Simulation summary

Na1 O6 Rb1 Ta2 (P4/mmm, tetragonal) by r2SCAN → ⟨V_Bader⟩(Rb) 18.7 Å³, ⟨V_Bader⟩(Na) 8.8 Å³, ⟨V_Bader⟩(Ta) 9.0 Å³, ⟨V_Bader⟩(O) 13.6 Å³
Mg6 Sc1 Zn6 (Immm, orthorhombic) by r2SCAN → ⟨V_Bader⟩(Sc) 16.0 Å³, ⟨V_Bader⟩(Mg) 7.7 Å³, ⟨V_Bader⟩(Zn) 27.3 Å³
BaAgGa11 (C2/m) by r2SCAN → ⟨V_Bader⟩(Ba) 26.5 Å³, ⟨V_Bader⟩(Ag) 19.2 Å³, ⟨V_Bader⟩(Ga) 19.3 Å³
Li4 Pu1 Se8 Y3 (R3̄m, rhombohedral) by r2SCAN → ⟨V_Bader⟩(Li) 4.1 Å³, ⟨V_Bader⟩(Y) 15.0 Å³, ⟨V_Bader⟩(Pu) 20.9 Å³, ⟨V_Bader⟩(Se) 36.7 Å³
B2 plutonium arsenide by r2SCAN → ⟨V_Bader⟩(Pu) 21.1 Å³, ⟨V_Bader⟩(As) 24.7 Å³
Ir4 Si3 Ti1 Y2 (P4̄m2, tetragonal) by r2SCAN → ⟨V_Bader⟩(Y) 14.5 Å³, ⟨V_Bader⟩(Ti) 10.0 Å³, ⟨V_Bader⟩(Ir) 23.9 Å³, ⟨V_Bader⟩(Si) 11.9 Å³
La7 Pt5 (C2/m, monoclinic) by r2SCAN → ⟨V_Bader⟩(La) 25.4 Å³, ⟨V_Bader⟩(Pt) 35.7 Å³
Cs3 Cu2 K1 P2 (Pm, monoclinic) by r2SCAN+rVV10 → ⟨V_Bader⟩(Cs) 35.6 Å³, ⟨V_Bader⟩(K) 22.8 Å³, ⟨V_Bader⟩(Cu) 20.9 Å³, ⟨V_Bader⟩(P) 36.1 Å³
Hf4 Mn1 Sb2 (I4/mcm, tetragonal) by r2SCAN → ⟨V_Bader⟩(Hf) 16.8 Å³, ⟨V_Bader⟩(Mn) 18.2 Å³, ⟨V_Bader⟩(Sb) 34.9 Å³
Ge1 Li1 Tb1 (P6̄2m, hexagonal) by r2SCAN → ⟨V_Bader⟩(Li) 3.6 Å³, ⟨V_Bader⟩(Tb) 19.6 Å³, ⟨V_Bader⟩(Ge) 38.3 Å³
Co7 Si2 Y3 (R3̄m, rhombohedral) by r2SCAN → ⟨V_Bader⟩(Y) 14.4 Å³, ⟨V_Bader⟩(Co) 14.9 Å³, ⟨V_Bader⟩(Si) 13.6 Å³
H4 I2 K1 N1 (I4₁/amd, tetragonal) by r2SCAN → ⟨V_Bader⟩(K) 24.3 Å³, ⟨V_Bader⟩(N) 15.6 Å³, ⟨V_Bader⟩(H) 3.7 Å³, ⟨V_Bader⟩(I) 64.1 Å³
Ba2 N3 Ta1 (C2/c, monoclinic) by r2SCAN → ⟨V_Bader⟩(Ba) 26.1 Å³, ⟨V_Bader⟩(Ta) 12.3 Å³, ⟨V_Bader⟩(N) 19.0 Å³
La4FeSn (P-1) by r2SCAN → ⟨V_Bader⟩(La) 29.9 Å³, ⟨V_Bader⟩(Fe) 24.8 Å³, ⟨V_Bader⟩(Sn) 43.8 Å³
C₁₂H₈Br₂FeN₄ (Pnnm, orthorhombic) by r2SCAN+rVV10 → ⟨V_Bader⟩(Fe) 10.7 Å³, ⟨V_Bader⟩(C) 10.7 Å³, ⟨V_Bader⟩(N) 18.7 Å³, ⟨V_Bader⟩(H) 5.9 Å³, ⟨V_Bader⟩(Br) 33.3 Å³
Tl3AsO4 (P63) by r2SCAN → ⟨V_Bader⟩(Tl) 33.3 Å³, ⟨V_Bader⟩(As) 7.7 Å³, ⟨V_Bader⟩(O) 15.4 Å³
Cu2InAl3 (P-4m2) by r2SCAN → ⟨V_Bader⟩(Cu) 24.1 Å³, ⟨V_Bader⟩(In) 21.4 Å³, ⟨V_Bader⟩(Al) 10.7 Å³
Ir1 La1 Ta1 (P4/nmm, tetragonal) by r2SCAN → ⟨V_Bader⟩(La) 24.8 Å³, ⟨V_Bader⟩(Ta) 15.7 Å³, ⟨V_Bader⟩(Ir) 30.7 Å³
Mg2 O6 Sn1 V1 (P1, triclinic) by r2SCAN+U → ⟨V_Bader⟩(Mg) 4.6 Å³, ⟨V_Bader⟩(Sn) 10.1 Å³, ⟨V_Bader⟩(V) 7.0 Å³, ⟨V_Bader⟩(O) 13.1 Å³
Mn1 Rb6 Te4 (P6₃mc, hexagonal) by r2SCAN+rVV10 → ⟨V_Bader⟩(Rb) 31.4 Å³, ⟨V_Bader⟩(Mn) 17.3 Å³, ⟨V_Bader⟩(Te) 60.7 Å³
NaPbAlF6 (P-31c) by r2SCAN → ⟨V_Bader⟩(Na) 7.9 Å³, ⟨V_Bader⟩(Pb) 22.5 Å³, ⟨V_Bader⟩(Al) 3.0 Å³, ⟨V_Bader⟩(F) 15.6 Å³
K2 Mn1 O7 V2 (P4̄2₁m, tetragonal) by r2SCAN+U → ⟨V_Bader⟩(K) 20.2 Å³, ⟨V_Bader⟩(Mn) 12.8 Å³, ⟨V_Bader⟩(V) 7.7 Å³, ⟨V_Bader⟩(O) 18.8 Å³
Ga1 Ir2 Nb2 Sb1 (I4̄2d, tetragonal) by r2SCAN → ⟨V_Bader⟩(Nb) 14.6 Å³, ⟨V_Bader⟩(Ir) 23.9 Å³, ⟨V_Bader⟩(Ga) 15.3 Å³, ⟨V_Bader⟩(Sb) 21.4 Å³
In1 La2 Y1 (I4/mmm, tetragonal) by r2SCAN → ⟨V_Bader⟩(La) 29.5 Å³, ⟨V_Bader⟩(Y) 24.9 Å³, ⟨V_Bader⟩(In) 41.2 Å³
Fe5Si3 (I4/mcm) by r2SCAN → ⟨V_Bader⟩(Fe) 10.8 Å³, ⟨V_Bader⟩(Si) 12.2 Å³
ScHfRh2 (Fm-3m) by r2SCAN → ⟨V_Bader⟩(Sc) 10.0 Å³, ⟨V_Bader⟩(Hf) 13.5 Å³, ⟨V_Bader⟩(Rh) 22.1 Å³
strontium stannate (R3̄c, rhombohedral) by r2SCAN → ⟨V_Bader⟩(Sr) 16.1 Å³, ⟨V_Bader⟩(Sn) 9.5 Å³, ⟨V_Bader⟩(O) 13.6 Å³
BaPtAuSb2 (P21/m) by r2SCAN+rVV10 → ⟨V_Bader⟩(Ba) 25.6 Å³, ⟨V_Bader⟩(Pt) 25.6 Å³, ⟨V_Bader⟩(Au) 25.0 Å³, ⟨V_Bader⟩(Sb) 24.2 Å³
Mg1 Pd1 Pt1 (Pm, monoclinic) by r2SCAN → ⟨V_Bader⟩(Mg) 5.2 Å³, ⟨V_Bader⟩(Pd) 19.4 Å³, ⟨V_Bader⟩(Pt) 21.2 Å³
Ag5 Ca6 Zn1 (Cmmm, orthorhombic) by r2SCAN → ⟨V_Bader⟩(Ca) 15.2 Å³, ⟨V_Bader⟩(Ag) 35.1 Å³, ⟨V_Bader⟩(Zn) 32.8 Å³
Au12 In1 Pd3 (P4/mmm, tetragonal) by r2SCAN → ⟨V_Bader⟩(Pd) 15.4 Å³, ⟨V_Bader⟩(Au) 17.8 Å³, ⟨V_Bader⟩(In) 15.0 Å³
Rh1 Zr2 (Pnma, orthorhombic) by r2SCAN → ⟨V_Bader⟩(Zr) 16.2 Å³, ⟨V_Bader⟩(Rh) 28.4 Å³